Computed values

Crystal, Symmetry, System, Functional, Remark, net magnetization [μ_B/atom]
PuI3, Cmcm, "sheet, 2 layers", rVV10+U, -, 1.26
Rh2Co5, R-3m, -, DFT (PBEsol), -, 1.35
LaNdAl2O2Se4, Cm, -, DFT (PBEsol), -, 0.30
cubic Laves phase EuIr2, -, -, DFT (PBEsol), -, 2.07
Sc2V3O8(100), #12, 5.0 Å thick, DFT (PBEsol), -, 0.38
HfCrP, -, "(001) film, t ≈ 8 Å, outermost Hf atoms replaced with Fe", DFT (r2SCAN), doubtful, 0.68
Co3NiPt4, P1, -, hybrid DFT (HSE06), -, 1.08
Ti5Zn4Al(110), #123, 7.9 Å thick, hybrid DFT (HSE06), doubtful, 0.65
ScCr2Ga4, #139, -, SOGGA, -, 0.07
Sc3Mn2PdGe3(010), #38, 11.3 Å thick, HSE03, not the ground state, 0.94
Rh3Co4(11-20), #160, 5.2 Å thick, DFT (r2SCAN), -, 1.61
FeCo6Pd, P3m1, "(11-20) surface, 5.0 Å film", hybrid DFT (HSE06), "doubtful: the run may have ended in a false, metastable or unconverged electronic or spin state", 1.91
Hf6MnVN2, Amm2, -, DFT (PBEsol), -, 0.17
NbVCo2(110), #123, 3.9 Å thick, DFT (r2SCAN), doubtful, 0.24
UCuBi2(100), #129, 4.5 Å thick, r2SCAN+SOC, not the ground state, 0.71
MnPt5Ni6(010), #65, 16.8 Å thick, DFT (PBEsol), -, 0.68
cesium hexabromouranate(IV), #225, -, PBEsol+SOC, -, 0.18
Ti2Co3Ga, #164, -, MS-PBEl, -, 0.33
Mn2TiSe4(010), #8, 5.2 Å thick, hybrid DFT (HSE06), "doubtful: the cells may be in different spin or electronic states, so their differences needn't come from the stated change", 1.33
Co4NiAg3, #65, -, DFT (LDA), -, 0.88
MnPd3Al4, #123, -, DFT (r2SCAN), -, 0.40
NiCu, -, "(001) film, t ≈ 12 Å, outermost Cu atoms replaced with Ag", mBEEF, -, 0.32
MnPt4Zn3, Pmmm, -, DFT (PBEsol), -, 0.55
V4Mn3Mo, #229, -, DFT (PBEsol), -, 0.06